Simulation summary

perturbation theory (r2SCAN+U) gives Cu1 O1 Tl1 in I4₁/a, #88 (temperature: 900, bands: hse06, carriers: electrons, doping: 19) an ion-clamped dielectric constant passed to AMSET of 7.1.

r2SCAN meta-GGA gives Al1 Zn1 in R-3m, #166 a formation enthalpy of 0.02 eV/atom.

r2SCAN meta-GGA predicts that Zr7NbW in R3 has a G of 38 GPa and an elastic modulus of 101 GPa.

r2SCAN meta-GGA predicts that Al2 N4 Sn1 Zn1 in I-42m, #121 has a formation enthalpy of -0.83 eV/atom.

r2SCAN meta-GGA gives the Ba1 La4 O13 Si3 (0001) surface in P-3, #147 a surface energy σ of 0.71 J m⁻².

r2SCAN+rVV10 predicts that the (001) surface of Zn2Sn2As3P in C2 has a surface energy σ of 0.81 J m⁻².

Boltzmann equation in r2SCAN+rVV10 predicts that HgP2 in Pna21 (temperature: 300) has an average lattice thermal conductivity at room temperature from the Boltzmann transport equation with r2SCAN of 2.12 W m⁻¹ K⁻¹, a lattice thermal conductivity along the least conductive direction at room temperature (BTE, r2SCAN) of 1.48 W m⁻¹ K⁻¹, a ratio of κ_L in the most conductive direction to that in the least conductive at room temperature (Boltzmann transport, r²SCAN) of 1.80, an average frequency-normalised phonon linewidth at room temperature (Boltzmann transport, r2SCAN) of 1.98 % and a coherence fraction κ_C/(κ_P + κ_C) at room temperature from r2SCAN BTE calculations of 2.87 %.

r2SCAN+U+rVV10 predicts that VBrF2 in C2/m has a magnetic moment per atom of 0.00 μB/atom.